According to PBE, AsBrCaCd [Pmm2] (remark: doubtful) has a hole mass (harmonic mean over directions) of 1.754 m_e.